NaCl-type KBr by DFT-PBEsol => static k value 5.3 [experiment: static permittivity = 4.9 (B1, at 100 Hz to 10 GHz)]
AgPN$_{2}$ [#122] by DFT-PBEsol => static k value 11.6
SnSiO$_{3}$ [#148] by DFT-PBEsol => static k value 9.9
ordered CuIn$_{0.5}$Al$_{0.5}$O$_{2}$ [#166] by DFT-PBEsol (remark: doubtful) => static k value 9.6
wurtzite GaN, -0.8% (11$\bar{2}$0) biaxial strain by DFT-PBEsol => static k value 10.2 [experiment: unstrained GaN (wurtzite, P63mc): static permittivity = 9]
ZrSiC$_{2}$ [#156] by DFT-PBEsol (remark: doubtful) => static k value 22.4
half-Heusler YNiSb, at 3 gigapascals by DFT-PBEsol => static k value 20.7
MgZn$_{2}$S$_{3}$ [#119] by DFT-PBEsol => static k value 8.2
BeZnS$_{2}$ [#115] by DFT-PBEsol => static k value 8.3
ordered Mg$_{0.5}$Zn$_{0.5}$Se [#160] by DFT-PBEsol => static k value 8.8
Li$_{2}$GeN$_{2}$ [#139] by DFT-PBEsol => static k value 6.4
Ca3SbCl3 [Pm-3m] by DFT-PBEsol => static k value 19.1
rock-salt CaS [Fm-3m] by DFT-PBEsol => static k value 11.6 [experiment: static permittivity = 9.3]
ScInAlN3 [P3m1] by DFT (LDA) => static k value 32.3
ceria (CeO2) [Fm-3m], at 4 GPa by DFT-PBEsol => static k value 26.4 [experiment: CeO2 (Fm-3m) at ambient pressure: static permittivity = 26 (bulk)]
rock-salt BaS [Fm-3m], at 0.5 GPa by DFT (LDA) => static k value 14.0 [experiment: BaS (Fm-3m) at ambient pressure: static permittivity = 11.3]
CaAgTeF [#129] by DFT-PBEsol => static k value 17.0
Cu$_{2}$InScO$_{4}$ [#166] by DFT-PBEsol (remark: doubtful) => static k value 11.3
rock-salt MgS [Fm-3m] by DFT-PBEsol => static k value 14.5 [experiment: static permittivity = 11 (rock salt)]
ordered NaI$_{0.25}$Br$_{0.75}$ [#221] by DFT (LDA) => static k value 7.0
PbCdSe$_{2}$ [#166] by DFT-PBEsol (remark: doubtful) => static k value 65.1
ordered Sc$_{0.5}$In$_{0.5}$N [#122] by DFT-PBEsol => static k value 12.3
Na$_{8}$SO$_{3}$ [#221] by DFT-PBEsol => static k value 8.4
Al2NP [Pmc21] by DFT-PBEsol (remark: doubtful) => static k value 12.4